DFT results

Cu6InSi (Pmm2), V_Cu⁰ (site 3 of 4), 32-atom cell
functional: r2SCAN
mean radial shift ⟨Δr⟩ of the defect's first neighbours (negative if inward): -0.034 angstrom
largest displacement of a host atom: 0.190 angstrom

Ba2GeTe2F2 (P-4m2), V_F⁰ (site 1 of 2), 28-atom cell
functional: r2SCAN
mean radial shift ⟨Δr⟩ of the defect's first neighbours (negative if inward): 0.186 angstrom
largest displacement of a host atom: 0.324 angstrom

Ge13C (I-4m2), V_Ge⁰ (site 5 of 7), 28-atom cell
functional: r2SCAN
mean radial shift ⟨Δr⟩ of the defect's first neighbours (negative if inward): -0.224 angstrom
largest displacement of a host atom: 0.228 angstrom

GaB4P4Sb (Imm2), V_B⁰ (site 2 of 4), 50-atom cell
functional: r2SCAN
mean radial shift ⟨Δr⟩ of the defect's first neighbours (negative if inward): -0.068 angstrom
largest displacement of a host atom: 0.265 angstrom

Hf2TiPd4As4 (P1), Hf_As⁰ (next to 2 Hf, 4 Pd and 2 Ti), 33-atom cell
functional: r2SCAN
mean radial shift ⟨Δr⟩ of the defect's first neighbours (negative if inward): -0.122 angstrom
largest displacement of a host atom: 0.208 angstrom

Cr3Se4 (P-1), neutral Se-on-Cr antisite (site 2 of 2), 28-atom cell
functional: PBEsol
mean radial shift ⟨Δr⟩ of the defect's first neighbours (negative if inward): 0.225 angstrom
largest displacement of a host atom: 0.564 angstrom

Mg5HfAg4 (P4/mmm), V_Hf⁰, 40-atom cell
functional: r2SCAN
mean radial shift ⟨Δr⟩ of the defect's first neighbours (negative if inward): -0.003 angstrom
largest displacement of a host atom: 0.038 angstrom

Ca5MgGa2 (Fmmm), Ga_Ca⁰ (14-fold site), 32-atom cell
functional: r2SCAN
mean radial shift ⟨Δr⟩ of the defect's first neighbours (negative if inward): -0.089 angstrom
largest displacement of a host atom: 0.272 angstrom

K3H2F (I4/mmm), neutral K vacancy (next to 4 F and 2 H), 30-atom cell
functional: r2SCAN
mean radial shift ⟨Δr⟩ of the defect's first neighbours (negative if inward): 0.261 angstrom
largest displacement of a host atom: 0.287 angstrom

In4Al3As6Sb (Cm), neutral As vacancy (site 2 of 6), 42-atom cell
functional: r2SCAN
mean radial shift ⟨Δr⟩ of the defect's first neighbours (negative if inward): -0.381 angstrom
largest displacement of a host atom: 0.463 angstrom

TiTaSb (I4/mmm), V_Ti⁰, 30-atom cell
functional: r2SCAN
mean radial shift ⟨Δr⟩ of the defect's first neighbours (negative if inward): -0.057 angstrom
largest displacement of a host atom: 0.099 angstrom

Li2AgBiCl6 (R3), V_Cl⁰ (site 1 of 2), 30-atom cell
functional: r2SCAN
mean radial shift ⟨Δr⟩ of the defect's first neighbours (negative if inward): 0.208 angstrom
largest displacement of a host atom: 0.578 angstrom

Ba2CuO4 (I4/mmm), V_O⁰ (next to 1 Cu), 35-atom cell
functional: r2SCAN
mean radial shift ⟨Δr⟩ of the defect's first neighbours (negative if inward): 0.178 angstrom
largest displacement of a host atom: 0.188 angstrom

PdAu6Cu (P4/mmm), Au_Cu⁰, 32-atom cell
functional: r2SCAN
mean radial shift ⟨Δr⟩ of the defect's first neighbours (negative if inward): 0.047 angstrom
largest displacement of a host atom: 0.055 angstrom

YMn2B2 (I4/mmm), neutral Y-on-Mn antisite, 25-atom cell
functional: r2SCAN
mean radial shift ⟨Δr⟩ of the defect's first neighbours (negative if inward): 0.327 angstrom
largest displacement of a host atom: 0.332 angstrom

CuSnSbSe3 (P21/m), neutral Sb vacancy, 24-atom cell
functional: r2SCAN
mean radial shift ⟨Δr⟩ of the defect's first neighbours (negative if inward): 0.096 angstrom
largest displacement of a host atom: 0.926 angstrom

ordered Zr0.5Ti0.5N (P4mm), V_N⁰ (site 4 of 6), 48-atom cell
functional: r2SCAN
mean radial shift ⟨Δr⟩ of the defect's first neighbours (negative if inward): 0.036 angstrom
largest displacement of a host atom: 0.108 angstrom

Ag2ZnSiTe4 (I-42m), V_Te⁰, 32-atom cell
functional: r2SCAN
mean radial shift ⟨Δr⟩ of the defect's first neighbours (negative if inward): -0.505 angstrom
largest displacement of a host atom: 1.195 angstrom

Pb4F7I (Cmcm), V_Pb⁰ (4-fold site), 24-atom cell
functional: r2SCAN
mean radial shift ⟨Δr⟩ of the defect's first neighbours (negative if inward): 0.167 angstrom
largest displacement of a host atom: 0.327 angstrom

NbMoAg2Al4 (Pmm2), Mo_Al⁰ (site 4 of 4), 32-atom cell
functional: r2SCAN
mean radial shift ⟨Δr⟩ of the defect's first neighbours (negative if inward): -0.018 angstrom
largest displacement of a host atom: 0.185 angstrom

Pb7Se6Te (P-1), V_Se⁰ (site 2 of 3), 28-atom cell
functional: r2SCAN
mean radial shift ⟨Δr⟩ of the defect's first neighbours (negative if inward): -0.098 angstrom
largest displacement of a host atom: 0.369 angstrom

ScZnSn (Pnma), Zn_Sn⁰, 24-atom cell
functional: r2SCAN
mean radial shift ⟨Δr⟩ of the defect's first neighbours (negative if inward): -0.128 angstrom
largest displacement of a host atom: 0.356 angstrom

ordered HgS0.2Se0.2Te0.6 (Cm), V_Hg⁰ (next to 4 Te), 30-atom cell
functional: r2SCAN
mean radial shift ⟨Δr⟩ of the defect's first neighbours (negative if inward): -0.308 angstrom
largest displacement of a host atom: 0.331 angstrom

TaNb2WS8 (Imm2), W_Nb⁰, 24-atom cell
functional: r2SCAN+D3(BJ)
mean radial shift ⟨Δr⟩ of the defect's first neighbours (negative if inward): -0.042 angstrom
largest displacement of a host atom: 0.067 angstrom